Q: What does HSE06 give for a (11-20) slab of KCaSbI6 in P312 (11.8 Å thin film)?
A: The specific surface energy is 0.14 J/m^2.

Q: What does r2SCAN give for a (010) slab of BaSr2Ga2Si2 in Immm (12.1 Å thin film)?
A: The specific surface energy is 0.96 J/m^2.

Q: What does r²SCAN+SOC give for the (101) surface of BaY4In5 in P4/mmm (11.1 Å film)?
A: The specific surface energy is 1.05 J/m^2.

Task: estimate the LDA result for a (110) slab of NiCuAl2 in Fm-3m (4.1 Å thin film) (remark: doubtful: it includes the strain energy of another functional's geometry).
Answer: specific surface energy 1.59 J/m^2

Q: What does MS-B86bl give for a (010) slab of Mo3CoNi2Si3 in Imm2 (6.1 Å thin film) (remark: doubtful: it includes the strain energy of another functional's geometry)?
A: The specific surface energy is 1.96 J/m^2.

Q: What does r²SCAN+SOC give for a (10-10) slab of Ti2TaRu6Al3 in P-3m1 (3.7 Å thin film) (remark: doubtful: it includes the strain energy of another functional's geometry)?
A: The specific surface energy is 2.88 J/m^2.

Task: estimate the LDA result for a (001) slab of RuGa2 in Fddd (8.7 Å thin film) (remark: doubtful: it includes the strain energy of another functional's geometry).
Answer: specific surface energy 2.10 J/m^2

Task: estimate the r2SCAN result for a (110) slab of Ti3CoPd2 in P4/mmm (7.9 Å thin film) (remark: doubtful).
Answer: specific surface energy 1.80 J/m^2

Task: estimate the HISS result for a (110) slab of SrO2 (strontium dioxide) in Immm (9.1 Å thin film) (remark: doubtful: it includes the strain energy of another functional's geometry).
Answer: specific surface energy 0.48 J/m^2

Q: What does LDA give for a (101) slab of tetragonal tungstia in P4/ncc (11.0 Å thin film) (remark: doubtful: it includes the strain energy of another functional's geometry)?
A: The specific surface energy is 2.51 J/m^2.

Task: estimate the r2SCAN result for a (100) slab of LaO2 in P-1 (8.8 Å thin film).
Answer: specific surface energy 0.75 J/m^2

Task: estimate the r²SCAN+D3(BJ) result for a (11-20) slab of In4AlP4Sb in Cm (4.2 Å thin film) (remark: doubtful: it includes the strain energy of another functional's geometry).
Answer: specific surface energy 0.59 J/m^2

Q: What does r²SCAN+SOC give for the (100) surface of MgRu2Sn2 in P4/mbm (7.4 Å film) (remark: doubtful: it includes the strain energy of another functional's geometry)?
A: The specific surface energy is 1.85 J/m^2.

Task: estimate the SG4 result for a (10-10) slab of Y6GaSb2 in P-62m (21.2 Å thin film) (remark: doubtful: it includes the strain energy of another functional's geometry).
Answer: specific surface energy 0.97 J/m^2

Task: estimate the r2SCAN result for a (010) slab of Au3In5Sn in Imm2 (13.9 Å thin film).
Answer: specific surface energy 0.65 J/m^2

Task: estimate the HSE06 result for the (110) surface of Pt3Si in C2/m (9.1 Å film) (remark: doubtful: it includes the strain energy of another functional's geometry).
Answer: specific surface energy 1.60 J/m^2

Q: What does HISS give for a (11-20) slab of ZrAuIn in P63mc (4.6 Å thin film) (remark: doubtful: it includes the strain energy of another functional's geometry)?
A: The specific surface energy is 1.42 J/m^2.

Task: estimate the PBEsol result for the (001) surface of Rh8Co in I4/mmm (5.6 Å film) (remark: not the ground state).
Answer: specific surface energy 2.77 J/m^2

Q: What does MACE-MPA-0 (machine-learned potential) give for a (110) slab of Y4ScCu5 in P4/mmm (9.6 Å thin film)?
A: The specific surface energy is 0.94 J/m^2.

Q: What does PET-OMat-S (machine-learned potential) give for a (010) slab of MnAlB in C2/m (4.4 Å thin film)?
A: The specific surface energy is 2.15 J/m^2.

Task: estimate the PBEsol result for a (100) slab of Ba2Au in I4/mcm (11.8 Å thin film).
Answer: specific surface energy 0.28 J/m^2

Task: estimate the MACE-MPA-0 (machine-learned potential) result for the (110) surface of ScPtAgZn in F-43m (4.5 Å film).
Answer: specific surface energy 0.88 J/m^2

Q: What does vdW-DF2 give for a (010) slab of BaZnGa in Pnma (9.7 Å thin film) (remark: doubtful: it includes the strain energy of another functional's geometry)?
A: The specific surface energy is 0.31 J/m^2.

Task: estimate the PBEsol result for a (100) slab of NiAgZn4 in C2/m (4.3 Å thin film).
Answer: specific surface energy 1.20 J/m^2